* oxygen interstitial (O_i) in a-In-Ga-Zn-O with In:Ga:Zn = 5:1:6, mean over sites: HSE06 + transition-state theory with r²SCAN prefactors (remark: a learned potential made the glass; not checked against measurements; it may sooner change its charge at some sites; a lower hop is often missed) lg of the lowest-barrier migration-hop rate of the surplus oxide ion in s⁻¹, charge -2, at 100 °C 2.5, lg of the lowest-barrier migration-hop rate of the surplus oxide ion in s⁻¹, charge -2, at 250 °C 5.4, lg of the lowest-barrier migration-hop rate of the surplus oxide ion in s⁻¹, charge -2, at 400 °C 7.1
* V_O in amorphous In-Sn-Zn-O (In:Sn:Zn = 4:1:1 at. ratio), mean over sites: r²SCAN + transition-state theory (remark: a learned potential made the glass; not checked against measurements; leaves out hops that are too fast for the theory, which lowers the mean) lg(k/s⁻¹) of lowest-barrier vacancy hopping at 100 °C in charge state +2 4.1, lg(k/s⁻¹) of lowest-barrier vacancy hopping at 250 °C in charge state +2 6.7, lg(k/s⁻¹) of lowest-barrier vacancy hopping at 400 °C in charge state +2 8.1
* interstitially incorporated N2 molecule in underdense amorphous InGaZnO4 (density 5.24 g cm⁻³), mean over sites beside voids: HISS + transition-state theory with r²SCAN prefactors (remark: a learned potential made the glass; not checked against measurements; a lower hop is often missed; one hop doesn't show how mobile it is) log10 of the lowest-barrier hop rate per second for N2 migration, charge 0, at 100 °C -13.6, log10 of the lowest-barrier hop rate per second for N2 migration, charge 0, at 250 °C -6.4, log10 of the lowest-barrier hop rate per second for N2 migration, charge 0, at 400 °C -2.4
* interstitial Cl in non-crystalline In-Zn oxide of metal ratio In:Zn = 5:1, mean over sites: r²SCAN + transition-state theory (remark: a learned potential made the glass; not checked against measurements; a lower hop is often missed; one hop doesn't show how mobile it is) log10 k_hop for Cl relocating by its lowest-barrier hop, k in s⁻¹, q = -1, 100 °C -4.4, log10 k_hop for Cl relocating by its lowest-barrier hop, k in s⁻¹, q = -1, 250 °C 0.5, log10 k_hop for Cl relocating by its lowest-barrier hop, k in s⁻¹, q = -1, 400 °C 3.3
* an interstitial N2 molecule in amorphous In-Ga-Zn oxide (In:Ga:Zn = 4:1:1), mean over sites beside voids: DD-PBE0 + transition-state theory with r²SCAN prefactors (remark: a learned potential made the glass; not checked against measurements; a lower hop is often missed; one hop doesn't show how mobile it is) log10 of the lowest-barrier hop rate per second for N2 migration, charge 0, at 100 °C -13.6, log10 of the lowest-barrier hop rate per second for N2 migration, charge 0, at 250 °C -6.1, log10 of the lowest-barrier hop rate per second for N2 migration, charge 0, at 400 °C -2.0
* single F-for-O substitution in an amorphous oxide with cation composition In:Ga:Zn = 3:2:1, mean over sites: r²SCAN + transition-state theory (remark: a learned potential made the glass; not checked against measurements; a lower hop is often missed; one hop doesn't show how mobile it is) log10 k_hop for F relocating by its lowest-barrier hop, k in s⁻¹, q = +1, 100 °C -6.9, log10 k_hop for F relocating by its lowest-barrier hop, k in s⁻¹, q = +1, 250 °C -1.2, log10 k_hop for F relocating by its lowest-barrier hop, k in s⁻¹, q = +1, 400 °C 2.0